crystal & space group & case & functional & remark & result \\
\hline
CuPt$_{7}$ & No. 225 & substitutional Fe on the Cu site (FeCu), 1/4 substitution & DFT-PBEsol & - & DOS spin polarization near E$_{F}$ -5.73 %; largest local magnetic moment (spin contribution) 3.385 Bohr magnetons \\
Cu$_{4}$Si$_{2}$Y$_{3}$ & No. 12 & (001) surface plane, 7.7 Å slab & DFT-r2SCAN & - & surface energy per unit area 1.23 J m⁻² \\
Ni$_{2}$ScZr$_{2}$ & No. 127 & (101) surface plane, 10.4 Å slab & DFT-PBEsol & - & electron work function 3.57 eV \\
ordered GaSe$_{0.375}$S$_{0.625}$ & No. 156 & neutral Se vacancy (VSe) (site 2 of 3), 48-atom cell, chemical potentials of the pure elements & r²SCAN+rVV10 & doubtful: it includes the strain energy of another functional's geometry & E$_{form}$ 2.80 eV \\
Ga$_{4}$MgSr & No. 191 & (10-10) surface plane, 11.8 Å slab & DFT-PBEsol & doubtful & DOS within ~0.2 eV of E$_{F}$ 0.395 states/eV per atom \\
LaO$_{6}$SrTi$_{2}$ & No. 121 & - & PBEsol+DMFT & - & largest persistent d-electron local moment in the paramagnet 0.194 Bohr magnetons; max. instantaneous d moment 1.263 Bohr magnetons \\
Mg2MnCl6 & - & sheet & DFT-r2SCAN & - & computed largest energy gap near the Fermi level 3.204 eV; computed electronic gap between occupied and empty levels 3.204 eV \\
FeHf$_{3}$Pt$_{12}$ & No. 123 & neutral antisite Fe on the Hf sublattice (FeHf) (site 1 of 2), 32-atom cell, chemical potentials of the pure elements & DFT-PBEsol & - & E$_{form}$ 3.80 eV \\